First-principles data

According to PBE+U, Cu₃F₁₂K₄Mn (No. 65) has a V/N of 14 Å³/atom. At the DFT-PBE level, NTiZr (No. 65) shows a V/N of 14 Å³/atom.